DFT results

HSE06 run on Sb_Si at the ScSi(010)/Si(001) interface, 1.69×10¹⁴/cm² (remark: a lone dopant may differ; an idealized interface; the same calculation in r2SCAN failed its lab check) finished: energy with respect to the main interfacial site when replacing Si in the silicon interior = 1.24 eV, ΔE (substituting for Si in Si atomic layer 3, relative to the main interface site) = 1.30 eV, energy change on moving the impurity from the main interface site to a substitutional site in the first silicon atomic layer = 0.00 eV, relative energy (Si site in bulk-like ScSi vs. main interface site) = 0.44 eV
HSE06 run on C in place of Ge or Si at the interface of PtSi(110) on Si0.5Ge0.5(111), 1.25×10¹⁴ per cm² (remark: another sort of site lies lower; an idealized interface; the same calculation in r2SCAN failed its lab check) finished: relative energy (Ge site in bulk-like Si0.5Ge0.5 vs. main interface site) = 1.38 eV, E(Ge site, Si0.5Ge0.5 atomic layer 3) − E(main interface site) = 0.93 eV, energy with respect to the main interfacial site when replacing silicon in the first atomic layer of PtSi = 0.00 eV, relative energy (Si site in bulk-like PtSi vs. main interface site) = 4.15 eV